{"compound": "BeZnI3Br", "space_group": "P1", "method": "HISS+SOC", "remark": "doubtful: it includes the strain energy of another functional's geometry", "energy of mixing from BeZnI4 and BeZnBr4 in the I222 structure [meV/atom]": 1.027}
{"compound": "MnCo2FeN", "space_group": "P4/mmm", "method": "DFT-LDA", "volume [Å³/atom]": 9.7}
{"compound": "Au5AgAl", "space_group": "P4/mmm", "method": "PET-OMAD-S (machine-learned potential)", "lowest optical phonon at the zone centre (negative if imaginary) [cm⁻¹]": 57.13}
{"compound": "Cd3HgSb4As4", "space_group": "R3m", "system": "+1.5% biaxial strain in the (0001) plane", "method": "DFT (r2SCAN)", "volume [Å³/atom]": 26.1}
{"compound": "ScSb2Se2S2Br", "space_group": "C2/m", "system": "uniaxial strain ∥ [010]: +2%", "method": "MN12-L", "calculated smallest direct gap [eV]": 1.741}
{"compound": "ordered Cs0.2K0.4Rb0.4F", "space_group": "C2/m", "system": "uniaxial strain ∥ [001]: -1%", "method": "SCAN+rVV10", "calculated smallest direct gap [eV]": 6.373}
{"compound": "Sc5Co4Ni", "space_group": "P4/mmm", "system": "+0.8% uniaxial strain along [100]", "method": "hybrid DFT (HSE06)", "uniaxial stress, positive in tension [GPa]": 1.232}
{"compound": "V2CSn MAX phase", "method": "SevenNet-0 (machine-learned potential)", "remark": "without LO-TO splitting", "highest zone-center phonon frequency [cm-1]": 525}